Simulation summary

With r²SCAN, we obtain for Hf on an interstitial site at the Shockley partial with a 90° angle between Burgers vector and dislocation line in Si (silicon) in Fd-3m (Burgers vector 1/6⟨112⟩, line along ⟨110⟩, glide plane (111), core structure: glide set, with the double-period reconstruction, one defect per 15.4 Å of line) (remark: an electronic state is unsure) a nearest-neighbour distance of Hf in the bulk, charge state +1 of 2.51 Å, a Löwdin charge of Hf in the bulk, charge state +1 of 0.06 e and a Hirshfeld magnetic moment of Hf in the bulk in charge state +1 of 0.80 μ_B.